Simulation summary

compound & system & functional & remark & defect-induced O 1s BE shift in the initial-state approximation (one atom, 3.8 Å from the defect center) [eV] & defect-induced Si 2p BE shift in the initial-state approximation (one atom, 3.8 Å from the defect center) [eV] & defect-induced O 1s BE shift in the initial-state approximation (one atom, 3.9 Å from the defect center) [eV] & defect-induced Si 2p BE shift in the initial-state approximation (one atom, 3.9 Å from the defect center) [eV] \\
\hline
amorphous SiO2 on amorphous InGaZnO4 (model 2) & O vacancy with added H (charge +1; 5.7 Å into the amorphous SiO2 from the interface; nearest its centre are H at 0.1 Å, Si at 1.6 Å and Si at 1.6 Å) in a stack & PBEsol on HSE06 geometries & atoms' shifts narrowly missed their lab check; one small model of the interface & 0.80 & 0.86 & 0.68 & 0.62 \\